First-principles data

ZrPd7Pt [Imm2, orthorhombic] by PBEsol => average volume per atom 15.1 Å³/atom
BaLa2Nb2O9 [I4/mmm, tetragonal], +1% uniaxial strain along [100] by r2SCAN => average volume per atom 14.2 Å³/atom